Calculated properties

| compound | symmetry | case | theory | remark | result |
|---|---|---|---|---|---|
| SrRu2O6 | P-31m | Y substituting for Ru, 16.7% Y | r2SCAN | - | a 5.312 Å; lattice parameter c 5.225 Å; mean dopant-site bond length (CN = 6) 2.225 Å; ΔV/V (per-atom volumes) 4.003 % |
| Pt₅In | - | (010) film, about 8 Å thick ({110} on the underlying cubic axes), with Pd for the outermost Pt | PBEsol | - | WF 4.82 eV |
| Sn₂Pt₃S₃Se₇ | P3m1 | point defect S_{Se}⁰ (site 3 of 7), 45-atom cell, from the pure elements | HSE06 | doubtful: it includes the strain energy of another functional's geometry | defect formation enthalpy ΔHf -0.15 eV |
| Zr₈C₅N₃ | R-3m | point defect Cl_{N}, 1 in 6 | HSE06 | - | density of states within about 0.4 eV of the Fermi energy 0.221 states/eV per atom |
| MgZn2In2O6 | Cm | - | PBEsol | - | effective mass of electrons 0.17 m0 |
| KNiAu3C6N6 | P312 | Ge substituting for C, 1 in 12 | HSE06 | - | calculated width of the largest electronic gap close to EF 2.777 eV; calculated energy gap between occupied and unoccupied states 2.777 eV; total magnetic moment per cell 4 μ_B; maximum atom-resolved spin moment 1.768 μ_B |
| HfMoAs | P31m | neutral H interstitial, 27-atom cell, from the pure elements | WC | doubtful: it includes the strain energy of another functional's geometry | defect formation enthalpy ΔHf -0.31 eV |
| BaInCrF₆ | P3m1 | point defect Cd_{In}, 1 in 6 | B3PW91 | - | calculated energy gap between occupied and unoccupied states 2.141 eV; total magnetic moment per cell 19 μ_B; maximum atom-resolved spin moment 2.851 μ_B |
| Y₃NiIn₂Ga₃ | P-62m | (10-10)-oriented surface, 6.1 Å film | r2SCAN+rVV10 | - | WF 3.61 eV |
| gamma-yttrium disilicate | - | point defect Ti_{Y}, 1 in 8 | r2SCAN | - | a 4.679 Å; cell length b 10.74 Å; lattice parameter c 5.547 Å; mean dopant-site bond length (CN = 6) 2.103 Å; ΔV/V (per-atom volumes) -2.305 % |
| Sr₂ZnGeN | P-1 | point defect V_{Ge}⁰, 30-atom cell | HSE06 | - | density of states within about 0.4 eV of the Fermi energy 0.088 states/eV per atom |
| RuSbP | Pmn2₁ | - | r2SCAN | - | calculated direct band gap 0.958 eV |